Q: What does r²SCAN+rVV10 give for the reaction Si-H* + ZrCp(NMe2)3 → Si-Zr(C5H5)(NMe2)2* + HNMe2 (ligand exchange on a hydrogen-ended surface) on Si0.5Ge0.5(100)-(2×1), with one H on each dimer atom (1.22 nm² cell) (remark: one random arrangement of the alloy)?
A: The TS distance between the H and N atoms that become bonded is 1.36 Å, the TS distance between the Zr and Si atoms that become bonded is 4.52 Å, the TS bond length of the Si–H bond that is cleaved is 1.80 Å, the TS bond length of the Zr–N bond that is cleaved is 2.20 Å and the lower-bound estimate of the transition structure's imaginary frequency is 977 cm^-1.

Q: What does r²SCAN+rVV10 give for the reaction Sn-O-H* + SiMe3(NMe2) → Sn-O-SiMe3* + HNMe2 (next cycle's ligand exchange; following O-H* + SnCl4 → O-SnCl3* + HCl and then O-SnCl3* + H2O → O-SnCl2(OH)* + HCl and then O-SnCl2(OH)* + H2O → O-SnCl(OH)2* + HCl and then O-SnCl(OH)2* + H2O → O-Sn(OH)3* + HCl; the grafted Sn is bonded to one O and one OH of the surface) on α-cristobalite SiO2(101) with 4.9 single silanols per nm² (1.63 nm² cell) (remark: the reference surface relaxed to a lower form; the saddle covers only a later part of the step; the starting fragment isn't quite the equation's)?
A: The saddle-point distance R(H···N) of the bond formed in the reaction is 1.03 Å, the saddle-point distance R(Si···O) of the bond formed in the reaction is 1.93 Å, the TS bond length of the scissile O-H bond is 2.36 Å and the TS bond length of the scissile Si-N bond is 2.12 Å.